DFT results

We ran r2SCAN on the (10-14) surface of Ge2(CN2)3 (R-3c) and found that its valence band maximum below the vacuum level is 6.20 eV.
We ran r2SCAN on a (20-1)-oriented surface of ordered Ge0.2Si0.8C (P21) and found that its valence band maximum below the vacuum level is 5.57 eV.
We ran r2SCAN on a (013)-oriented surface of LiBaCuS2 (Fddd) and found that its valence band maximum below the vacuum level is 3.65 eV.
When a (11-20)-oriented surface of NaPaO3 (R3c) is calculated with r²SCAN+rVV10, the valence band maximum below the vacuum level is 5.71 eV.
We ran r²SCAN+rVV10 on a (001)-oriented surface of KTeO3F (P21/c) and found that its valence band maximum below the vacuum level is 6.56 eV.
We ran r²SCAN+U+rVV10 on the (100) surface of CuPd(NO3)4 (P21) and found that its valence band maximum below the vacuum level is 6.79 eV.
When a (100)-oriented surface of nickel orthosilicate (Ni2SiO4) (Fd-3m) is calculated with r2SCAN, the valence band maximum below the vacuum level is 6.48 eV.
When a (0001)-oriented surface of CsAcO2 (R-3m) is calculated with r²SCAN+rVV10, the valence band maximum below the vacuum level is 2.06 eV.
We ran r2SCAN on a (001)-oriented surface of BaTiSiO5 (P21/c) and found that its valence band maximum below the vacuum level is 6.19 eV.
We ran r2SCAN on the (10-11) surface of Tl2SiF6 (R-3m) and found that its valence band maximum below the vacuum level is 7.42 eV.
When a (111)-oriented surface of RbY3F10 (Fm-3m) is calculated with r2SCAN, the valence band maximum below the vacuum level is 8.73 eV.
When a (0001)-oriented surface of molybdenum dioxide (MoO2) (P63/mmc) is calculated with r²SCAN+rVV10, the valence band maximum below the vacuum level is 6.65 eV.
We ran r²SCAN+rVV10 on the (001) surface of LiIn2GaSb2Te2 (P-4m2) and found that its valence band maximum below the vacuum level is 4.30 eV.
When a (010)-oriented surface of Te2SO7 (Pmn21) is calculated with r²SCAN+D4, the valence band maximum below the vacuum level is 8.56 eV.
When a (001)-oriented surface of scheelite hafnium germanate is calculated with r2SCAN, the valence band maximum below the vacuum level is 7.88 eV.
When a (100)-oriented surface of B1 calcium sulfide is calculated with r²SCAN+rVV10, the valence band maximum below the vacuum level is 5.08 eV.
When a (100)-oriented surface of copper(II) chromate (CuCrO4) (P-1) is calculated with r²SCAN+U+rVV10, the valence band maximum below the vacuum level is 7.58 eV.
We ran r2SCAN on a (021)-oriented surface of TiW2O6 (P21/c) and found that its valence band maximum below the vacuum level is 4.94 eV.
When the (010) surface of ZnBeSi2N4 (Pc) is calculated with r2SCAN, the valence band maximum below the vacuum level is 5.72 eV.
We ran r2SCAN on a (001)-oriented surface of rubidium perrhenate (RbReO4) (I41/a) and found that its valence band maximum below the vacuum level is 7.82 eV.
We ran r2SCAN on a (010)-oriented surface of Cs3ErAs2 (Ibam) (remark: 4f levels left out) and found that its valence band maximum below the vacuum level is 1.61 eV.
When a (001)-oriented surface of InAsSe3 (P21/m) is calculated with r²SCAN+rVV10, the valence band maximum below the vacuum level is 5.81 eV.
When a (102)-oriented surface of strontium hexafluorotitanate (SrTiF6) (P42/mcm) is calculated with r2SCAN, the valence band maximum below the vacuum level is 9.48 eV.
When a (110)-oriented surface of double perovskite Ba2MgMoO6 is calculated with r²SCAN+U, the valence band maximum below the vacuum level is 5.60 eV.
We ran r2SCAN on a (102)-oriented surface of Ba3SrIn4O10 (P42/mmc) and found that its valence band maximum below the vacuum level is 4.04 eV.
When a (010)-oriented surface of Ca2CdO3 (Fddd) is calculated with r2SCAN, the valence band maximum below the vacuum level is 4.52 eV.
When the (001) surface of NaScHfSe4 (P21/m) is calculated with r2SCAN, the valence band maximum below the vacuum level is 3.55 eV.
We ran r2SCAN on a (10-17)-oriented surface of ordered Ge0.5Si0.5 (R-3m) and found that its valence band maximum below the vacuum level is 4.74 eV.
When a (010)-oriented surface of B3AsP2 (Cmc21) is calculated with r²SCAN+rVV10, the valence band maximum below the vacuum level is 5.11 eV.
When a (110)-oriented surface of tantalum oxytribromide (TaOBr3) (P42/mnm) is calculated with r²SCAN+rVV10, the valence band maximum below the vacuum level is 7.21 eV.
When a (001)-oriented surface of thallium indium diselenide (TlInSe2) (C2/c) is calculated with r²SCAN+rVV10, the valence band maximum below the vacuum level is 5.74 eV.
When a (10-10)-oriented surface of 6H-Ba3InRu2O9 is calculated with r2SCAN, the valence band maximum below the vacuum level is 4.13 eV.